amorphous oxide of In and Zn in the atomic ratio 5:1, H atom (of a hydroxyl; nearest O at 0.973 and 2.26 Å; its O has Zn at 2.25 Å (which has 4 O), In at 2.25 Å (4 O), In at 2.40 Å (6 O)) at interstitial H (charge -1; as a hydroxyl; nearest metals Zn at 2.5 Å, Zn at 2.7 Å, In at 2.8 Å, In at 2.8 Å and In at 2.9 Å); LAK on r²SCAN geometries (remark: such values missed their lab check, which had only other elements; a learned potential made the glass; it may ionize in a larger cell; metals trap two of the electrons, and in HSE06 such forms are almost never as stable as charge +1); C_Q(²H): 0.284 MHz; asymmetry parameter η of the electric field gradient tensor: 0.03
a-In–Ga–Zn–O with cation ratio In:Ga:Zn = 5:1:6, H atom (neighbours Zn at 1.56 Å (which has 3 O), In at 2.03 Å (5 O); nearest O at 2.35 and 2.60 Å) at interstitial H (charge -1; as H on metal; nearest metals Zn at 1.6 Å, In at 2.0 Å, Zn at 2.4 Å, Zn at 2.6 Å and Zn at 3.2 Å); HSE06 on r²SCAN geometries (remark: such values missed their lab check, which had only other elements; a learned potential made the glass; usually not the lowest form at this charge; includes a lasting rearrangement of the glass); C_Q(²H): 0.062 MHz; asymmetry parameter η of the electric field gradient tensor: 0.47
amorphous In-Zn oxide (In:Zn = 1:3), H atom (neighbours In at 1.84 Å (which has 3 O), In at 1.87 Å (4 O); nearest O at 2.58 and 2.62 Å) at an O vacancy holding two H (charge 0; as two H on metals; the missing O was bonded to 3 In and 1 Zn; nearest metals In at 1.7 Å, Zn at 2.3 Å, In at 2.4 Å, In at 2.7 Å and In at 3.6 Å); HSE06 on r²SCAN geometries (remark: such values missed their lab check, which had only other elements; a learned potential made the glass); C_Q(²H): 0.070 MHz; asymmetry parameter η of the electric field gradient tensor: 0.28
a-In–Ga–Zn–O with cation ratio In:Ga:Zn = 1:3:6, H atom (neighbours Zn at 1.69 Å (which has 4 O), Ga at 1.74 Å (4 O); nearest O at 2.45 and 2.46 Å) at interstitial H (charge -1; as H on metal; nearest metals Zn at 1.7 Å, Ga at 1.7 Å, Zn at 2.5 Å, Zn at 2.9 Å and Zn at 3.1 Å); HSE06 on r²SCAN geometries (remark: such values missed their lab check, which had only other elements; a learned potential made the glass; usually not the lowest form at this charge; the sign means little, as η is near 1); C_Q(²H): -0.044 MHz; asymmetry parameter η of the electric field gradient tensor: 0.94
amorphous oxide of Ga and Zn in the atomic ratio 1:1, H atom (of a hydroxyl; nearest O at 1.028 and 1.54 Å; its O has Zn at 1.99 Å (which has 4 O), Zn at 2.01 Å (4 O), Zn at 2.04 Å (4 O)) at interstitial H (charge -1; as a hydroxyl; nearest metals Zn at 2.2 Å, Zn at 2.3 Å, Zn at 2.4 Å, Zn at 2.5 Å and Zn at 2.8 Å); LAK on r²SCAN geometries (remark: such values missed their lab check, which had only other elements; a learned potential made the glass; metals trap two of the electrons; includes a lasting rearrangement of the glass); C_Q(²H): 0.133 MHz; asymmetry parameter η of the electric field gradient tensor: 0.10
amorphous oxide of In and Zn in the atomic ratio 1:5, H atom (neighbours Zn at 1.60 Å (which has 2 O), Zn at 1.79 Å (4 O), Zn at 2.22 Å (3 O); nearest O at 2.30 and 2.31 Å) at an O vacancy with one H 2.3 Å away (charge -1; as H on metal; the missing O was bonded to 1 In and 4 Zn; the metals nearest to the vacant site are Zn at 1.5 Å, Zn at 1.7 Å, Zn at 2.0 Å, Zn at 2.4 Å and In at 2.4 Å); LAK on r²SCAN geometries (remark: such values missed their lab check, which had only other elements; a learned potential made the glass; it may ionize in a larger cell; metals trap two of the electrons, and in HSE06 such forms are almost never as stable as charge +1); C_Q(²H): 0.055 MHz; asymmetry parameter η of the electric field gradient tensor: 0.42
a-In–Ga–Zn–O with cation ratio In:Ga:Zn = 5:1:3, H atom (neighbours Zn at 1.70 Å (which has 3 O), In at 1.89 Å (5 O); nearest O at 2.48 and 2.53 Å) at interstitial H (charge -1; as H on metal; nearest metals Zn at 1.7 Å, In at 1.9 Å, Zn at 2.5 Å, Ga at 2.9 Å and In at 3.2 Å); HSE06 on r²SCAN geometries (remark: such values missed their lab check, which had only other elements; a learned potential made the glass; usually not the lowest form at this charge); C_Q(²H): 0.043 MHz; asymmetry parameter η of the electric field gradient tensor: 0.63
glassy Ga2O3, H atom (neighbours Ga at 1.62 Å (which has 3 O), Ga at 1.92 Å (4 O); nearest O at 2.61 and 2.64 Å) at an O vacancy holding two H (charge +2; as one H on metal and a hydroxyl; the missing O was bonded to 3 Ga; nearest metals Ga at 1.7 Å, Ga at 2.1 Å, Ga at 2.9 Å, Ga at 3.3 Å and Ga at 3.4 Å); LAK on r²SCAN geometries (remark: such values missed their lab check, which had only other elements; a learned potential made the glass); C_Q(²H): 0.070 MHz; asymmetry parameter η of the electric field gradient tensor: 0.34